DFT results

- a free-standing (111) film of 5 cation layers cut from polar orthorhombic (Pca21) ZrO2, polar axis c, in-plane lattice relaxed, with areas as cut, bare: r2SCAN+rVV10 (remark: not checked against measurements) mean M–(μ_2-O) bond distance on the face with negative bound charge 1.99 Å, Bader charge averaged over O atoms bound to 2 cations on the face with negative polarization charge -1.25 e, mean M–(μ_3-O) bond distance on the face with negative bound charge 2.14 Å, Bader charge averaged over O atoms bound to 3 cations on the face with negative polarization charge -1.34 e, mean M–(μ_4-O) bond distance on the face with negative bound charge 2.20 Å, Bader charge averaged over O atoms bound to 4 cations on the face with negative polarization charge -1.34 e
- antipolar o-HfO2 (100) film (Pbca, freestanding, 6 cation layers thick), indexed on a 10.0 × 5.2 × 5.0 Å cell, with 1 × (O added as a peroxide) on each face per 26 Å² cell: r2SCAN+rVV10 (remark: not checked against measurements) ⟨M–O⟩ bond length of 2-coordinated surface O atoms 2.03 Å, average Bader charge on surface O atoms bonded to 2 cations -1.25 e, ⟨M–O⟩ bond length of 3-coordinated surface O atoms 2.09 Å, average Bader charge on surface O atoms bonded to 3 cations -1.31 e, ⟨M–O⟩ bond length of 4-coordinated surface O atoms 2.19 Å, average Bader charge on surface O atoms bonded to 4 cations -1.34 e
- free-standing Hf0.5Zr0.5O2 slab (parent phase: tetragonal P42/nmc, orientation: (101), cation layers: 5), indexed on a 3.6 × 3.6 × 5.2 Å cell, Hf and Zr in alternate planes, 1×2 cell, bare: r2SCAN+rVV10 (remark: not checked against measurements) ⟨dM–O⟩ for μ_2-O at the higher-E_vac surface 2.06 Å, average Bader charge of 2-fold cation-coordinated oxygen at the higher-vacuum-level surface -1.30 e, ⟨dM–O⟩ for μ_3-O at the higher-E_vac surface 2.22 Å, average Bader charge of 3-fold cation-coordinated oxygen at the higher-vacuum-level surface -1.34 e, ⟨dM–O⟩ for μ_4-O at the higher-E_vac surface 2.21 Å, average Bader charge of 4-fold cation-coordinated oxygen at the higher-vacuum-level surface -1.34 e
- unsupported (001) thin film of I41/amd anatase TiO2 with a thickness of 6 metal-atom layers, 2×2 cell, with 6 H2O taken up on each face per 57 Å² cell: r2SCAN+rVV10 (remark: not checked against measurements; some molecules are loosely bound and turn easily; sensitive to the arrangement of H) ⟨dM–O⟩ for μ_2-O at the higher-E_vac surface 1.85 Å, average Bader charge of 2-fold cation-coordinated oxygen at the higher-vacuum-level surface -1.13 e, ⟨dM–O⟩ for μ_3-O at the higher-E_vac surface 1.97 Å, average Bader charge of 3-fold cation-coordinated oxygen at the higher-vacuum-level surface -1.19 e, average bond length of 1-fold cation-coordinated OH at the termination with the higher vacuum level 1.94 Å, average OH Bader charge on the termination with the higher vacuum level (species bound to 1 cation) -0.63 e
- substrate-free alpha-Al2O3 film (R-3c corundum) with (11-20) orientation and 4 layers of cations, indexed on a 4.8 × 4.8 × 13.0 Å cell, bare: r2SCAN+rVV10 (remark: not checked against measurements) ⟨M–O⟩ bond length of 2-coordinated surface O atoms 1.72 Å, average Bader charge on surface O atoms bonded to 2 cations -1.62 e, ⟨M–O⟩ bond length of 3-coordinated surface O atoms 1.84 Å, average Bader charge on surface O atoms bonded to 3 cations -1.65 e, ⟨M–O⟩ bond length of 4-coordinated surface O atoms 1.96 Å, average Bader charge on surface O atoms bonded to 4 cations -1.68 e